Computed values

Calculations on Hf2CoCuGe2 (space group P3m1) with AM05 yield an electronic density of states near the Fermi level (within about 0.2 eV) of 0.246 states/eV per atom.
Calculations on the (0 1 0) facet of ordered CdS₀.₇₅Se₀.₂₅ (space group C2/m, #12) (5.8 Å slab) with r2SCAN yield an electronic density of states near the Fermi level (within about 0.2 eV) of 0.264 states/eV per atom.
With HISS, we obtain for the (1 0 0) facet of Zr₃Hf₂YN₆ (space group C2/m, #12) (20.6 Å slab) an electronic density of states near the Fermi level (within about 0.2 eV) of 0.248 states/eV per atom.
With WC, we obtain for the (101) surface of Nb2Pd (space group I4/mcm) (9.9 Å film) an electronic density of states near the Fermi level (within about 0.2 eV) of 1.218 states/eV per atom.
With HISS, we obtain for a (101)-oriented film of Au₃Zr₂Mg (film thickness ca. 12 Å, Miller indices {301} in the underlying tetragonal lattice, Ag substitution at the outermost Au positions) an electronic density of states near the Fermi level (within about 0.2 eV) of 0.581 states/eV per atom.
Calculations on the (1 0 0) facet of Ni₂MgSi₂ (space group I4/mmm, #139) (9.5 Å slab) with PBEsol yield an electronic density of states near the Fermi level (within about 0.2 eV) of 0.429 states/eV per atom.
With SG4, we obtain for InBa (space group Cmcm, #63) an electronic density of states near the Fermi level (within about 0.2 eV) of 0.416 states/eV per atom.
Calculations on the (100) surface of Ag2In (space group Pnma) (11.9 Å film) with rev-vdW-DF2 (remark: doubtful) yield an electronic density of states near the Fermi level (within about 0.2 eV) of 0.362 states/eV per atom.
Calculations on the (1 1 0) facet of Pd₂B (space group Pnnm, #58) (6.9 Å slab) with HSE06 yield an electronic density of states near the Fermi level (within about 0.2 eV) of 0.255 states/eV per atom.
With r2SCAN+D3(BJ), we obtain for the (100) surface of LaPtInGa2 (space group P4/nmm) (4.4 Å film) an electronic density of states near the Fermi level (within about 0.2 eV) of 0.430 states/eV per atom.
Calculations on the (0 0 1) facet of AuNiY (space group P2₁/c, #14) (3.4 Å slab) with r2SCAN yield an electronic density of states near the Fermi level (within about 0.2 eV) of 0.583 states/eV per atom.
Calculations on a (101)-oriented film of Ru₃TaGe₂ (~11 Å thick, indexed on the ordered crystal's axes) with SCAN+rVV10 yield an electronic density of states near the Fermi level (within about 0.2 eV) of 0.469 states/eV per atom.
With LDA, we obtain for Ir₃Sc₂Y (space group P4/mmm, #123) (remark: doubtful) an electronic density of states near the Fermi level (within about 0.2 eV) of 0.295 states/eV per atom.
Calculations on the (112̄0) facet of GaZnBa (space group P6₃/mmc, #194) (6.5 Å slab) with HSE06 (remark: doubtful) yield an electronic density of states near the Fermi level (within about 0.2 eV) of 0.568 states/eV per atom.
With HISS, we obtain for a (001) film of HfTi2Sb (about 8 Å thick (on the ordered crystal's own axes), with Ta for the outermost Ti) an electronic density of states near the Fermi level (within about 0.2 eV) of 0.594 states/eV per atom.
Calculations on the (1 1 0) facet of Al₂RhTa (space group P4/mmm, #123) (4.1 Å slab) with HSE06 (remark: doubtful) yield an electronic density of states near the Fermi level (within about 0.2 eV) of 0.536 states/eV per atom.